First-principles data

Crystal & Symmetry & Functional & Result \\
\hline
Sr$_6$Bi$_3$Sb & P2$_1$/c & r2SCAN+rVV10 & V/N 42.5 Å3/atom \\
LaPt$_5$Si$_2$ & Immm & DFT (r2SCAN) & ⟨ε$_2$^inter⟩ (800–2500 nm) 36 \\
Y$_8$Ge$_3$PSe$_4$ & R$\bar{3}$m & DFT (r2SCAN) & L* value 65; a* coordinate in CIELAB color space 2; CIELAB b* (+ yellow, − blue) 4; CIELAB chroma C* 4 \\
Ba2CrO5 & I4mm & DFT (r2SCAN) & formation enthalpy -2.53 eV/atom \\